Compound  Space group  System  Functional  Remark  Result
perovskite BaTiO3 with 1 N for O and 1 F for O in 8 formula units  -  lowest arrangement found, stress-free, space group Cm, pseudocubic axes a ≤ b ≤ c  GGA-PBEsol  not checked against measurements  lattice constant a 3.961 Å; lattice parameter b 3.961 Å; c 4.074 Å; cell volume divided by the number of formula units 63.90 Å3; average bond angle at anions shared by neighboring octahedra 173.2 degrees; largest cell-angle deviation Δθ_max from 90° 0.1 degrees
near-interface oxygen vacancy in a-SiO2/a-InGaZnO4, structural model 2  -  1.7 Å from interface 1 in a-SiO2, coordinated by 2 Si  HSE  one site in one model  total spin moment in charge state +2 0.00 μB; nearest Si–Si spacing across the vacancy for q = +2 4.53 Å
oxygen vacancy in amorphous indium–gallium oxide (In:Ga atomic ratio 3:1)  -  average over 5 sites with 2 In + 1 Ga around the O site, EF at the CBM, relative to ½O2  HSE  a learned potential made the glass; not checked against measurements  formation energy in charge state +2 2.61 eV
post-reaction complex of the ligand exchange Sn(CH3)4 + AlH3 → SnH(CH3)3 + AlH2(CH3) in the gas phase  -  multiplicity = 1  ωB97X-D3(BJ)  -  tin–carbon distance for the bond that the reaction cleaves 3.56 Å; Mayer bond index of the Sn-C bond that the reaction cleaves 0.03; aluminum–hydrogen distance for the bond that the reaction cleaves 1.87 Å; Mayer bond index of the Al-H bond that the reaction cleaves 0.28; Sn–H separation for the bond created by the reaction 1.76 Å; Mayer bond order for the tin–hydrogen bond established in the course of the reaction 0.65
Σ33 (714)[11-2] symmetric tilt grain boundary in bcc Nb  -  -  LAK + Landauer transport  the same calculation in r2SCAN missed its lab check  area-specific resistance 0.618 fΩ m²; 1 − T̄ (T̄ = mean electron transmission probability) 53.5 %; specific Landauer conductance (per unit area) 0.8660 ×10¹⁵ S/m²
a-In-Zn-O (cation ratio In:Zn = 1:5)  -  In atom (bonded to 5 O; to 6 O without the defect; 2.51 Å from the defect) (the higher in shift of 2 such) at an O vacancy (charge +2; the missing O was bonded to 3 In and 2 Zn; nearest metals In at 2.5 Å, In at 2.5 Å, Zn at 2.5 Å, In at 2.6 Å and Zn at 2.7 Å)  r²SCAN  not checked against measurements; a learned potential made the glass; without the cell's charged background, about 0.2 eV higher per unit of positive charge; with the core hole its sign may differ  initial-state In 1s core-level shift (CLS) from the mean In binding energy in the defect-free film 0.29 eV; In 1s BE shift (initial state only, same atom, defective minus pristine) 0.48 eV
N on O's site in amorphous In-Ga-Zn oxide (In:Ga:Zn = 2:3:1)  -  at an O site originally bonded to Ga at 1.87 Å, Ga at 2.04 Å, In at 2.26 Å, In at 2.41 Å  HISS  a learned potential made the glass; not checked against measurements, and a related check on crystals missed; a single hole may be bound too weakly; one site in one model; may include the glass's own relaxation  (+/0) donor level below the conduction band 1.83 eV; (0/-) acceptor level below the conduction band 1.61 eV; (+/0) donor level above the valence band 1.79 eV; (0/-) acceptor level above the valence band 2.01 eV
splitting of Si(OSiH3)2(OH)-OSiH3 (model cluster for SiO2) at its Si–O bond by aqueous HF with two etchant molecules taking part  -  extra explicit H2O: 3, etchant: 1 mol/L, preassociated, mechanism: associative  ωB97M-V/SMD//B3LYP-D4  this method missed its lab check  electronic energy of the entrance-channel complex relative to the separated-reactant asymptote -32.1 kJ mol⁻¹; TS1 electronic energy relative to the free reactants (Si-F bond forms) -14.3 kJ mol⁻¹; electronic energy of INT1 (adduct) relative to the isolated reactants -28.4 kJ mol⁻¹; electronic energy of the second transition state (hydrogen transfer) with respect to the isolated reactants -23.5 kJ mol⁻¹; electronic energy of the second intermediate (adduct) relative to the isolated reactants -29.6 kJ mol⁻¹; electronic energy change from the separated reactants to transition state 3 (Si-O bond dissociation) -28.4 kJ mol⁻¹
dissociative electron capture by gaseous GaH2(OH2) to give GaH(OH2) + H⁻  -  -  r2SCAN-D4//ωB97X-D3(BJ)  not checked against measurements  thermodynamic threshold energy at 0 K 1.29 eV
InGaZnO4 (amorphous)  -  O atom (bonded to 1 In, 2 Ga and 1 Zn; 2.61 Å from the defect) at an O vacancy holding one H (charge -1; as H on metal; the missing O was bonded to 3 In and 1 Zn; nearest metals Zn at 1.7 Å, In at 2.0 Å, In at 2.3 Å, In at 2.3 Å and Zn at 3.0 Å)  r²SCAN  not checked against measurements; a learned potential made the glass; it may ionize in a larger cell; metals trap two of the electrons, and in HSE06 such forms are almost never as stable as charge +1; without the cell's charged background, about 0.2 eV higher per unit of positive charge; with the core hole its sign may differ  initial-state O 1s core-level shift (CLS) from the mean O binding energy in the defect-free film 0.53 eV; O 1s BE shift (initial state only, same atom, defective minus pristine) 0.08 eV
zinc-blende InP  F-43m  Au on In's site, net spin 3 μB at charge +1 and 2 μB at charge 0  HISS  the spin is unsure  generalized coordinate change ΔQ, charge states +1/0 2.97 amu^½ Å; maximum displacement of any atom between the q = +1 and q = 0 geometries 0.13 Å
a bilayer of H-MoSTe (S-Mo-Te from the bottom) on MoSe2 midway between AbA BcB and AbA CaC stacking  -  sites lettered from the bottom, anions in capitals, strained to a common lattice  HSE06-D3(BJ) on r2SCAN+rVV10 geometries  not checked against measurements  electrostatic potential difference (vacuum above minus vacuum below) 1532.7 mV
isolated system of one neutral cobalt atom and one neutral bismuth atom  -  most stable electronic state found within the spin-unrestricted approach  scalar-relativistic LDA  unlike r2SCAN's  number of unpaired electrons (nα − nβ) at r = 1 Å 0.00; number of unpaired electrons (nα − nβ) at r = 1.5 Å 0.00; number of unpaired electrons (nα − nβ) at r = 1.8 Å 0.00; number of unpaired electrons (nα − nβ) at r = 2.2 Å 2
surface reaction HCOOH_ads → HCO_ads + OH_ads on Mo(110) with a Cl precoverage of 8.9 × 10¹⁴ atoms/cm²  -  lateral cell area: 1.12 nm²  harmonic transition-state theory on rev-vdW-DF2  this method missed its lab check on clean surfaces' barriers; the layer rearranges into a higher form than its reference, and a lower one may exist  base-10 logarithm of the forward reaction rate constant in s⁻¹ at 200 °C 1.1; base-10 logarithm of the forward reaction rate constant in s⁻¹ at 300 °C 2.6; base-10 logarithm of the forward reaction rate constant in s⁻¹ at 400 °C 3.6; log10 of the backward rate constant in site⁻¹ s⁻¹ at 300 °C and unit coverages -0.9; log10(reaction probability per collision from the gas) at 300 °C, site blocking by the layer ignored -10.8
α-Al2O3  -  aluminum vacancy defect, net spin moment: 2 μB for charge -1, 1 μB for charge -2, metastable defect configuration for charge -1  r²SCAN  less sure for a partly filled level; such barriers missed their lab check, and real ones can be far lower  Marcus-theory energy barrier to hole capture, initial charge -2 0.07 eV
gas-phase dissociative ionization e⁻ + SiCl2(NMe2) → SiCl(NMe2)⁺ + Cl + 2 e⁻  -  -  ωB97M-V//ωB97X-D3(BJ)  not checked against measurements  thermodynamic threshold energy at 0 K 11.22 eV
first transition state in the aqueous cleavage of the Si-Si bond of Si(OH)3-SiH3 (a cluster model of silicon) by OH⁻  -  no further explicit waters, etchant at 1 mol/L, associative path; at this point: Si-O forms  ωB97M-V/SMD//B3LYP-D4  -  Si-Si Wiberg bond order (bond to the leaving group) 0.89; IAO partial charge of the central Si 1.54 e; q_IAO(leaving Si) 0.28 e; Si-O WBO (bond being formed) 0.17
amorphous In-Zn oxide (In:Zn = 1:3)  -  O atom (bonded to 1 In and 4 Zn; 2.73 Å from the defect) at interstitial H (charge -1; as H on metal; nearest metals Zn at 1.7 Å, Zn at 1.7 Å, Zn at 2.9 Å, In at 2.9 Å and Zn at 3.1 Å)  LAK on r2SCAN geometries  such values missed their lab check; a learned potential made the glass; usually not the lowest form at this charge  ¹⁷O NMR quadrupolar coupling parameter C_Q 1.20 MHz
silyl-transfer reaction MoI4 + SiH4 → Mo(SiH3)I3 + HI in the gas phase  -  -  transition-state theory with Eckart tunneling on PBE0-D3(BJ)//ωB97X-D3(BJ)  not checked against measurements  decadic logarithm of the reaction rate constant in cm³ per molecule per second at 100 °C in the high-pressure limit -28.3; decadic logarithm of the reaction rate constant in cm³ per molecule per second at 200 °C in the high-pressure limit -24.8; decadic logarithm of the reaction rate constant in cm³ per molecule per second at 300 °C in the high-pressure limit -22.4; decadic logarithm of the reaction rate constant in cm³ per molecule per second at 400 °C in the high-pressure limit -20.8
a-Ga-Zn-O (cation ratio Ga:Zn = 2:1)  -  O atom (bonded to 1 Ga and 2 Zn; 3.07 Å from the defect) at an O vacancy (charge 0; the missing O was bonded to 2 Ga and 1 Zn; nearest metals Ga at 1.5 Å, Ga at 1.7 Å, Zn at 2.2 Å, Ga at 3.2 Å and Ga at 3.3 Å)  r²SCAN  such values missed their lab check; a learned potential made the glass  ¹⁷O NMR quadrupolar coupling parameter C_Q 5.16 MHz; EFG asymmetry parameter η 0.77
bare (111)-oriented copper surface  -  ordered monolayer of the amine C18H39N (R-NH2 → RNH2*, R = octadecyl), grafting density 5.21 molecules/nm², 2 per simulation cell  r2SCAN+rVV10 on rev-vdW-DF2 geometries  not checked against measurements  SAM formation energy per molecule vs the unfunctionalized surface and gas-phase precursor (negative if exothermic) -2.10 eV; surface work function prior to functionalisation 4.95 eV
α-cristobalite SiO2(101) slab terminated by 4.9 single Si–OH groups per nm² of surface  -  etch step (*O)3Si(OCH3) + HCl(g) → (*O)3SiCl + CH3OH(g) (HCl replacing OCH3), 1.63 nm² slab model  r2SCAN+rVV10  this method missed its lab check on barriers  ΔE‡ relative to the adsorbed reactants 1.21 eV; barrier height relative to the separated reactants 0.71 eV; reverse barrier from the adsorbed products 0.79 eV
pseudomorphic Zn/Ta(100)  -  2 ML  r2SCAN+rVV10  -  Φ 4.30 eV; closest film–substrate contact to Ta, first film layer 2.84 Å; Bader charge per atom in the first layer -0.28 e; absolute Hirshfeld spin moment per atom of the top layer 0.00 μB
H solute at the Σ7(0001) twist GB in hcp Ru  -  interstitial solute, areal density 2.26 nm⁻²  r2SCAN + Landauer transport  this method missed its lab check on pure metals' clean boundaries; may not be converged  added area-specific resistance vs. the undoped boundary 0.014 fΩ m²; area-specific resistance 0.641 fΩ m²; 1 − T̄ (T̄ = mean electron transmission probability) 51.9 %; specific Landauer conductance (per unit area) 0.8107 ×10¹⁵ S/m²